Computed values

cubic Mo2Ta (Fd-3m, #227), same cell size and shape as TaV2 by WC → electronic density of states near the Fermi level (within about 0.2 eV) 1.097 states/eV per atom
trigonal Cu5Au4Co (P3m1, #156) by PBEsol → electronic density of states near the Fermi level (within about 0.2 eV) 0.480 states/eV per atom, near-EF spin polarization -35.27 %, largest local spin magnetic moment μ_spin 1.773 μB